Calculated properties

Within r²SCAN+SOC, the (11-20) hexagonal Sr<sub>2</sub>Au<sub>2</sub>PAs surface [P-6m2, hexagonal] (6.6 Å thick layer) is found to have an ionization potential of 3.9 eV.

the (10-10) hexagonal HfZr<sub>2</sub> surface [P6/mmm, hexagonal] (17.1 Å thick layer) was studied in HSE06 hybrid DFT, where its work function equals 3.2 eV.

Within DFT (PBEsol), FePt2Ni2 [R3m] is found to have an isotropic aggregate V<sub>S</sub> of 2.668 km/s and a Debye temperature from elastic constants of 380.2 K.

the (001) cubic SrMoF<sub>6</sub> surface [Fm-3m, cubic] (13.0 Å thick layer) was studied in DFT (PBEsol), where its E<sub>surf</sub> equals 0.2 J/m2.

Within HSE06 hybrid DFT, the (11-20) rhombohedral Mo<sub>2</sub>Ru<sub>4</sub>CuAl surface [R-3m, rhombohedral] (10.6 Å thick layer) is found to have a calculated E<sub>g</sub> of 0.0 eV.

Within r2SCAN meta-GGA, P substituting for O in a sheet of GeO (1 in 16) (remark: doubtful) is found to have a work function of 5.3 eV.

orthorhombic Ag<sub>2</sub>CdSiTe<sub>4</sub> [Fmm2, orthorhombic] was studied in r2SCAN meta-GGA, where its V/N equals 32 Å³/atom.

Within PET-OMat-S (machine-learned potential), Rh substituting for Cu in CuBS2 [I-42d] (1 in 8) is found to have a substitution energy E<sub>sub</sub> of 1.4 eV.

Cd substituting for Y in delafossite YCuO2 [R-3m] (1 in 7) was studied in r2SCAN meta-GGA, where its calculated max. energy gap near E<sub>F</sub> equals 2.562 eV and its calculated occupied-unoccupied gap equals 0.000 eV. Experiment gives undoped YCuO2 (phase not stated) an optical gap of 3.5 eV.

Ga substituting for Si in CsSiP2O7F [P21] (1 in 4) was studied in r2SCAN meta-GGA, where its total spin magnetic moment of the cell equals 1 Bohr magnetons and its highest spin moment of any atom equals 0.097 Bohr magnetons.

the (010) orthorhombic ZrRhGe surface [Pnma, orthorhombic] (4.0 Å thick layer) was studied in DFT (PBEsol), where its calculated E<sub>g</sub> equals 0.0 eV.

rhombohedral Cd<sub>3</sub>Zn<sub>4</sub>S<sub>4</sub>Se<sub>3</sub> [R3m, rhombohedral] was studied in LC-ωPBE, where its calculated max. energy gap near E<sub>F</sub> equals 6.755 eV and its calculated occupied-unoccupied gap equals 6.755 eV.

The (100) surface of rutile GeO2 [P42/mnm] (4.4 Å film) was studied in rigid-ion Morse (force field), where its E<sub>surf</sub> equals 2.1 J/m2.

Neutral interstitial Li in monoclinic RbCrO<sub>3</sub>Cl [P2<sub>1</sub>/c, monoclinic] (periodic cell with 24 atoms) was studied in DD-PBE0, where its calculated occupied-unoccupied gap equals 2.588 eV, its total spin magnetic moment of the cell equals 1 Bohr magnetons and its highest spin moment of any atom equals 0.983 Bohr magnetons.

Tl substituting for Al in Ca3AuAl3Ge2 [P31m] (1 in 9) was studied in r2SCAN meta-GGA, where its a-axis length equals 7.027 Å, its lattice parameter c equals 4.401 Å, its doped-site bond distance d<sub>avg</sub>, averaged over the 12 nearest neighbours equals 3.132 Å and its change in average atomic volume equals 2.019 %.

hexagonal SrMgSi<sub>4</sub> [P6/mmm, hexagonal] was studied in HSE06 hybrid DFT (remark: doubtful: it includes the strain energy of another functional's geometry), where its formation energy per atom equals 0.0 eV per atom.